Calculated properties

Within MACE-MPA-0+D3(BJ) (machine-learned potential), MgZnSnSiO6 (R3) is found to have an energy of mixing from Zn2SnSiO6 and Mg2SnSiO6 in the R3 structure of -6.285 meV/atom.
MgZn₃Sn₂Si₂O₁₂ (R3) was studied in PBEsol, where its energy of mixing from Zn2SnSiO6 and Mg2SnSiO6 in the R3 structure equals -2.038 meV/atom.